compound & space group & case & functional & remark & result \\
\hline
bare (110)-oriented molybdenum surface & - & ordered monolayer of the sulfonic acid C12H26O3S (R-SO3H → RSO3* + ½ H2, R = dodecyl), 1-molecule cell, 3.58 molecules/nm² & optB88-vdW on rev-vdW-DF2 geometries & this kind of calculation missed its lab check; such changes were mostly too negative; noisy by about 0.05 eV & WF shift vs. uncoated substrate -2.70 eV \\
L12 scandium trialuminide & - & lithium-for-scandium substitution & DFT-PBEsol & not checked against measurements & change in defect formation energy at -1.5% volumetric strain under hydrostatic deformation -19 meV; change in defect formation energy at +1.5% volumetric strain under hydrostatic deformation 16 meV; strain-induced change in formation energy, (001) biaxial strain of -2% -55 meV; strain-induced change in formation energy, (001) biaxial strain of +2% 20 meV; strain-induced shift in formation energy, uniaxial stress along [100], ε = -1% -9 meV; strain-induced shift in formation energy, uniaxial stress along [100], ε = +1% 5 meV \\
Ga–As bond cleavage in GaCl₂(H₂O)-AsH₂ (a cluster model of GaAs) by HBr in aqueous solution & - & 3 additional explicit water molecules, 1 M preassociated etchant, incoming ligand binds to the metal first & ωB97M-V/C-PCM//B3LYP-D4 & this method missed its lab check; includes the metal's uptake of water; the metal may hold too few waters & ΔG(separated reactants → reactant complex) at 25 °C 10.4 kJ mol⁻¹; Gibbs energy at 25 °C of the hydrogen-transfer transition state TS1 with respect to the infinitely separated reactants 56.3 kJ mol⁻¹; Gibbs energy of the first intermediate relative to the separated reactants (with the bond whole and no new group other than water on the metal, 25 °C) 38.9 kJ/mol; free energy of the second transition state (formation of the Ga–Br bond) relative to the isolated reactants at 25 °C 34.0 kJ mol⁻¹; G_rel of intermediate 2 after coordination of a new non-water ligand to the metal and before bond cleavage (25 °C, reference: separated reactants) 29.7 kJ mol⁻¹; Gibbs free energy of the product complex relative to the separated reactants at 25 °C -25.3 kJ mol⁻¹ \\
B₂H₆ on mono-Cl-terminated Ge(100)-(2×1), both dimer atoms carrying one Cl each & - & molecularly adsorbed at 0.78 per nm² & HSE06-D3//r2SCAN+rVV10 & not checked against measurements & adsorption energy E_ads (negative = exothermic) -0.20 eV \\
Ru (0001), bare & - & reaction EtOH → OEt* + H* (by O-H scission; EtOH = ethanol), 1.01 nm² supercell & optB88-vdW//r2SCAN+rVV10 & r2SCAN+rVV10 missed its lab check on barriers & Ea from the adsorbed state 0.78 eV; transition-state level, with the zero of energy at the separated reactants -0.07 eV \\
bilayer PtS₂ stacked AbC AcB with one layer rotated in plane by 180° & - & vertical pressure Pz = 1 GPa, site labels in bottom-up order, uppercase anions & rev-vdW-DF2 & not checked against measurements & VBM relative to the vacuum level above -5.887 eV; vacuum-aligned CBM (top-side vacuum reference) -4.921 eV \\
the reaction Al(N(CH3)2)2F* → Al(N(CH3)2)F* + N(CH3)2* on Al-terminated RuAl(100) & - & - & rev-vdW-DF2 & this method missed its lab check & transition-state energy relative to the adsorbed reactant 1.31 eV; energy of the activated complex relative to the reactant in the gas phase -2.11 eV \\
the gas-phase ion-pair formation e⁻ + SnH2(OH2) → SnH(OH2)⁺ + H⁻ + e⁻ & - & - & CCSD(T)//ωB97X-D3(BJ) & not checked against measurements & 0 K thermochemical threshold energy 8.24 eV \\
complexation equilibrium [Cu(H₂O)₄]⁺ + C₇H₅O₂⁻ ⇄ [Cu(C₇H₅O₂)(H₂O)₂] + 2 H₂O in water & - & ligand, in any protonation state: benzoate & r2SCAN-D4/SMD//B3LYP-D4 with no outer waters & the same calculation in ωB97M-V/SMD missed its lab check; the method's mean absolute error on like measurements is 8.8 log units & log10 K_assoc at T = 25 °C 8.4 \\
NiAl (nickel monoaluminide) & Pm-3m & germanium-for-aluminum substitution & PBEsol + defect scattering theory & not checked against measurements & dilute-limit defect resistivity per at.% 0.669 μΩ cm per at.% \\
Bi single atom on pristine 1H-phase MoS₂ monolayer, free-standing & - & - & rev-vdW-DF2 on r2SCAN+rVV10 geometries & not checked against measurements; assumes that the spin changes freely & through-sheet diffusion barrier from where the atom lands 7.18 eV \\
monoclinic hafnium oxide & - & sodium-for-hafnium substitution, total spin moment of 2 μB in the +1 charge state and 1 μB in the 0 charge state & HISS & the same atoms are lower as another defect; the host also self-traps holes; such values missed their lab check & vertical photoionization energy for hole emission from charge state +1 2.81 eV \\
amorphous InGaZnO₄ quenched at 3 K/ps & - & Zn atom (bonded to 3 O; to 4 O without the defect; 1.93 Å from the defect) at an O vacancy (charge 0; the missing O was bonded to 2 Ga and 2 Zn; nearest metals Ga at 1.5 Å, Zn at 1.8 Å, Zn at 1.9 Å, Ga at 2.4 Å and Zn at 3.5 Å) & DFT-r2SCAN & not checked against measurements; a learned potential made the glass; with the core hole its sign may differ & initial-state contribution to the Zn 1s binding energy shift from the average over Zn atoms in the defect-free film 0.52 eV; Zn 1s binding energy shift without final-state effects, relative to the same atom in the absence of the defect 0.59 eV \\
F-doped amorphous Ga-Zn-O (one F_O, Ga:Zn = 5:1) & - & Ga–O bond distances of 1.79, 1.88 and 1.91 Å at this oxygen site before the defect is introduced & HSE06 (relaxed in HSE06) & a learned potential made the glass; not checked against measurements; one site in one model & (+1/-1) CTL below the CBM 0.70 eV \\
bare (111)-oriented iridium surface & - & Cl atom (in Cl3Si; bonded to Si, and to Ir of the surface) of reacted SiCl4 (split into Cl3Si (on Ir) and Cl (on Ir)), areal coverage of 0.98 per square nanometer & RPBE ΔSCF on r2SCAN+rVV10 geometries & not checked against measurements; other products may be lower & chemical shift of the chlorine 2p3/2 binding energy relative to chlorine bonded to silicon in SiCl₄ vapour, corrected by adding the work function of the adsorbate-free surface -2.35 eV \\
CH₃NH₂(a) → CH₃NH(a) + H(a) on the Ni(111) facet & - & - & r2SCAN+rVV10//rev-vdW-DF2 & the same calculation in rev-vdW-DF2 missed its lab check & transition-state energy relative to the adsorbed reactant 1.26 eV; energy of the activated complex relative to the reactant in the gas phase 0.02 eV \\
the reaction H2O* + I* → HI* + OH* on Si-terminated Mo3Si(110) & - & - & rev-vdW-DF2 & - & oxygen-hydrogen distance in the activated complex (bond being broken) 1.65 Å; forming H-I bond distance at the TS 1.70 Å; abs(ν_imag) at the TS, rigid slab 87 1/cm; net Bader charge on the adsorbate in the activated complex -0.68 e; ZPE difference between transition state and initial state -0.15 eV \\
adsorbate-free (111) surface of CoSi₂ with Si/Co/Si as its top three atomic layers & - & surface Co atom (bonded to 7 Si, and to C of the adsorbate; 0.5 Å below the adsorbate-free surface's top heavy atom) beside reacted HCOOH (split into OH (on Si) and CHO (on Co and Si)), areal coverage of 0.91 per square nanometer & r2SCAN ΔSCF on r2SCAN+rVV10 geometries & its lab check passed, but had no case like this; its calibration, in a metal, may not carry over; other products may be lower & Co 2p3/2 BE (vs. EF, one-point calibration to experiment) 778.97 eV \\
the reactant complex of the gas-phase ligand exchange NbF5 + SiH2Cl2 → NbClF4 + SiH2ClF & - & singlet & ωB97M-V//ωB97X-D3(BJ) & not checked against measurements & ΔH(298 K) relative to separated reactants -25.3 kJ mol⁻¹ \\
surface-fluorinated monoclinic HfO₂(-111) (F coverage: 18.3 atoms/nm²) & - & reaction HfH2* + 2 F* → Hf vacancy + HfH2F2(g) at a top Hf atom (originally bonded to already come out onto the surface, 6.3 Å from its site, and has 6 F), on a reconstructed surface, cell area 1.31 nm² & r2SCAN+rVV10 & not checked against measurements; the surface has many rebuilt forms, and lower ones may exist; the surface is metastable, as it has a lower form & ΔE_des of the etch product 2.89 eV \\
CO adsorbed on Al-terminated γ-TiAl(110) & - & - & detailed balance with unit sticking on rev-vdW-DF2 & this method missed its lab check on binding energies & base-10 logarithm of the desorption rate constant in s⁻¹ at 200 °C -0.1; base-10 logarithm of the desorption rate constant in s⁻¹ at 300 °C 2.8; base-10 logarithm of the desorption rate constant in s⁻¹ at 400 °C 4.8 \\
gaseous MnCl(CO) & - & name: carbonylchloromanganese & PBE0-D3(BJ)//ωB97X-D3(BJ) & not checked against measurements & IE_v 7.76 eV; ionization energy (adiabatic) 7.28 eV; electron affinity at the fixed neutral geometry 0.98 eV \\
gaseous NbF4(NHMe)⁻ & - & doublet, anion of: tetrafluoro(methylamido)niobium & ωB97X-D3(BJ) & - & shortest centre–ligand Nb–F bond distance 1.919 Å; longest centre–ligand distance r_max(Nb–F) 1.999 Å; interatomic distance d(Nb-N) 1.973 Å; narrowest F–Nb–F angle 90 °; largest F–Nb–F bond angle 179 °; smallest ∠(F–Nb–N) 87 ° \\
C2H4 adsorbed on α-cristobalite SiO2(101) with 2.4 OSiMe3 and 2.4 OH per nm² & - & coverage 0.61 per nm², intact & r2SCAN+rVV10 & one of several forms of this termination & d_min(H_ads···O_surf), nonbonded 2.55 Å; largest C-C bond length change upon adsorption 0.002 Å; maximum adsorption-induced C–H bond length change 0.002 Å \\
amorphous Al₂O₃ surface bearing 7.2 OH groups per nm² & - & reaction HBpin → B(pin)* + H* (HBpin = pinacolborane), 1.11 nm² slab cell, gas phase at 10 Pa & transition-state theory on optB88-vdW//r2SCAN+rVV10 & r2SCAN+rVV10 missed its lab check on sticking probabilities; includes a surface proton's move; one patch of a glass that a learned potential made; the product can fall back, so it assumes a further step that takes 1 s; the product is barely a minimum; the slab has a lower form; with estimated vibrations & base-10 logarithm of the per-site net rate in s⁻¹ at 150 °C, assuming no competing reactions -7.8; base-10 logarithm of the per-site net rate in s⁻¹ at 250 °C, assuming no competing reactions -8.8; base-10 logarithm of the per-site net rate in s⁻¹ at 350 °C, assuming no competing reactions -9.7; base-10 logarithm of the per-site net rate in s⁻¹ at 450 °C, assuming no competing reactions -10.4 \\
surface V_Si on IrSi(010) (MnP prototype, Ir/Si termination) & - & unreconstructed surface & PBEsol + transition-state theory with r2SCAN vibrations & the same calculation in r2SCAN missed its lab check on pure metals' adatoms; the perfect crystal would probably distort at 0 K; a lower path may exist; this ideal face wouldn't be stable in equilibrium; the crystal distorts easily, so it may depend on the cell; may not be converged with the cell's size & decimal logarithm of the thickness-weighted surface mass diffusivity δD in cm³/s at 100 °C, across [100], in the stoichiometric crystal -36.1; decimal logarithm of the thickness-weighted surface mass diffusivity δD in cm³/s at 300 °C, across [100], in the stoichiometric crystal -26.6; decimal logarithm of the thickness-weighted surface mass diffusivity δD in cm³/s at 400 °C, across [100], in the stoichiometric crystal -24.0 \\
HCl on InP(100)-(2×2) whose top layer is P dimers, each capped by one H & - & molecularly adsorbed at 0.72 per nm² & r2SCAN+rVV10 & - & q_ads (Bader, net) -0.09 e; E_vac(after adsorption) − E_vac(before adsorption) 0.11 eV \\
gaseous GeF(NH2)2 & - & name: diamidofluorogermanium & binary-encounter-Bethe (BEB) theory on Hartree-Fock orbitals with an ωB97M-V threshold & not checked against measurements & total electron impact ionisation cross-section at 10 eV 0.135 Å²; total electron impact ionisation cross-section at 12 eV 0.378 Å²; total electron impact ionisation cross-section at 15 eV 1.08 Å²; total electron impact ionisation cross-section at 20 eV 2.63 Å²; total electron impact ionisation cross-section at 30 eV 5.37 Å²; total electron impact ionisation cross-section at 50 eV 7.87 Å² \\
Lu-substituted rutile TiO₂ with interstitial hydrogen (8-f.u. supercell, 1 Lu_Ti, 1 H_i) & - & lowest-energy configuration found, relaxed to zero stress, space group P1, parent rutile axes with a ≤ b & DFT-PBEsol & the same calculation in PBEsol on the r2SCAN+rVV10 structure missed its lab check & ion-clamped dielectric constant in the a direction 6.27; relative permittivity at optical frequencies for E ∥ b 6.32; optical permittivity ε∞ along c 7.15 \\
the gas-phase reaction InMe2 → InMe + Me & - & - & a collision-limit estimate on CCSD(T)//PBE0-D3(BJ) & not checked against measurements & upper limit of log10 k∞ (k∞ in s⁻¹) at 200 °C 5.4; upper limit of log10 k∞ (k∞ in s⁻¹) at 300 °C 7.3; upper limit of log10 k∞ (k∞ in s⁻¹) at 400 °C 8.7 \\
ZnO (wurtzite), Sn content 4.17% of cation sites, compensating cation vacancies 4.17% of cation sites & - & no applied stress, one SQS realization with cell contents Zn₄₄Sn₂O₄₈, uniformly poled (one domain) & DFT-r2SCAN & not checked against measurements & elastic stiffness constant C11 184 GPa; elastic stiffness constant C12 114 GPa; elastic stiffness constant C13 94 GPa; elastic stiffness constant C33 164 GPa; elastic stiffness constant C44 38 GPa \\
amorphous In-Ga-Zn oxide (In:Ga:Zn = 10:1:1) & - & In atom (bonded to 5 O; 2.59 Å from the defect) at an O vacancy (charge +2; the missing O was bonded to 4 In; nearest metals In at 2.1 Å, In at 2.4 Å, In at 2.6 Å, In at 2.6 Å and Zn at 3.4 Å) & LAK on r2SCAN geometries & such values missed their lab check, which had only other elements; a learned potential made the glass & ¹¹⁵In quadrupolar coupling constant C_Q -374 MHz \\